Al(CH3)3 adsorbed on Rh(111) / optB88-vdW//rev-vdW-DF2 (remark: the same calculation in rev-vdW-DF2 missed its lab check) / adsorbate binding energy (negative = attractive) -2.16 eV / formation energy w.r.t. Al(s) + CH$_{4}$(g) + H$_{2}$(g) -0.34 eV
β-Si$_{3}$N$_{4}$(0001) surface with 6.0 NH$_{2}$ and 6.0 NH groups per nm², C atom (bonded to O and 2 C) of intact adsorbed hexafluoroacetylacetone (enol), coverage 0.67 per nm² / HSE06 ΔSCF on r2SCAN+rVV10 geometries (remark: its lab check passed, but had no case like this; at best metastable, as a reacted form is lower) / C 1s BE (vs. E$_{vac}$ of the adsorbate-free surface, one-point calibration to experiment) 290.34 eV
exchange reaction HF + [SbF(OH)$_{3}$]⁻ ⇌ H$_{2}$O + [SbF$_{2}$(OH)$_{2}$]⁻ in aq. solution / PBE0-D3(BJ)/SMD//B3LYP-D4 with no outer waters (remark: not checked against measurements, and ωB97M-V/SMD's mean absolute error on binding constants is 8.1 log units) / log K$_{eq}$ at 25 °C 9.7
aminated monoclinic HfO$_{2}$(001) surface carrying 3.8 μ-NH$_{2}$ and 3.8 μ-OH groups per nm², etch step *Hf + *OH + HI(g) → *Hf-I + H2O(g) (HI turning OH into H2O), 1.06 nm² cell / transition-state theory on ωB97M-V//r2SCAN+rVV10 (remark: not checked against measurements; the products lie above the transition state; the surface is metastable, as it has a lower form) / common logarithm of the reaction frequency per free site in s⁻¹ at 25 °C, gas supplied at 1 Torr 2.7 / common logarithm of the reaction frequency per free site in s⁻¹ at 250 °C, gas supplied at 1 Torr 2.5 / common logarithm of the reaction frequency per free site in s⁻¹ at 600 °C, gas supplied at 1 Torr 2.5 / log10 k (k in s⁻¹) at 25 °C, starting from the adsorbed state 8.1 / log10 k (k in s⁻¹) at 250 °C, starting from the adsorbed state 9.7 / log10 k (k in s⁻¹) at 600 °C, starting from the adsorbed state 10.6
the reaction Ru(dmpd)* → Ru* + dmpd* on Ru(0001), dmpd: 2,4-dimethylpentadienyl / harmonic transition-state theory on r2SCAN+rVV10//rev-vdW-DF2 (remark: the same calculation in rev-vdW-DF2 missed its lab check on barriers; the barrier may be too low, as DFT didn't follow the whole path) / log10(k$_{f}$/s⁻¹) at 200 °C 4.3 / log10(k$_{f}$/s⁻¹) at 300 °C 5.6 / log10(k$_{f}$/s⁻¹) at 400 °C 6.5 / log10 of the reverse rate coefficient in s⁻¹ per surface site at 300 °C, for unit coverages of the reacting species 2.1
gaseous ZnMe(nPr)⁺, doublet, cation of: methyl(propyl)zinc / ωB97X-D3(BJ) / shortest center-to-ligand Zn-C distance 1.956 Å / longest Zn–C distance from the central atom to a ligand 2.151 Å / C–Zn–C angle 178 °
gaseous ScH3, name: scandium trihydride / PBE0-D3(BJ)//ωB97X-D3(BJ) (remark: not checked against measurements) / vertical ionization energy 9.81 eV / adiabatic ionization potential with rearrangement of the cation 7.20 eV / VEA 0.71 eV / EA_adiab 0.94 eV / vertical detachment energy of the anion 1.12 eV
zinc-blende AlAs [F-43m], C on As's site next to a vacancy of As, in its lowest form at each charge / DD-r2SCAN (remark: not checked against measurements) / algebraically smallest eigenvalue of P$_{ij}$, the elastic dipole tensor, in the 0 charge state (positive if the crystal expands) -22.9 eV / intermediate eigenvalue of the elastic dipole tensor in charge state 0 (positive for lattice expansion) -22.3 eV / P$_{1}$ in the 0 charge state (elastic dipole principal values ordered P$_{1}$ ≥ P$_{2}$ ≥ P$_{3}$, positive for dilatation of the crystal) -12.6 eV